Simulation summary

Compound & Space group & System & Method & Result \\
\hline
NbGa2 & I41/amd, no. 141 & - & DFT-r2SCAN & computed band gap Eg 0.00 eV \\
Na3Ba9Pd2 & P-3m1, no. 164 & - & DFT-r2SCAN & total magnetic moment per atom 0.00 Bohr magnetons per atom \\
BiPd2Te3(0001) & P-3m1, no. 164 & - & the study of adsorption in BEEF-vdW (on RPBE's structures) & BEEF-vdW error estimate for E_ads(H) 0.12 eV; BEEF-vdW error estimate for E_ads(S) 0.18 eV; σ_BEEF-vdW(ΔE_ads(H) − ΔE_ads(S)) 0.13 eV \\
Ba2Hf3O8 & C2/m & (100) surface & DFT-r2SCAN & ionisation energy 3.32 eV \\
Sr2PoO & P4/nmm, no. 129 & - & DFT-r2SCAN & calculated density 5.88 g/cm³; energy above the convex hull of competing phases -5 meV atom⁻¹; cohesive energy of the solid 4.53 eV/atom \\
CrTiN2(10-14) & R-3m, no. 166 & - & r2SCAN+rVV10 & workfunction 3.28 eV \\
lanthanum diselenide & P21/c, no. 14 & - & r2SCAN+rVV10 & formation enthalpy -2.04 eV/atom \\
Cu3In2GaSe6 & C2, no. 5 & substitutional vanadium impurity at the Cu site & the study of a defect (r2SCAN, against HSE06's band edges) & ΔHf of the defect at EF = E_VBM + Eg/2 in its most favorable growth limit 1.13 eV \\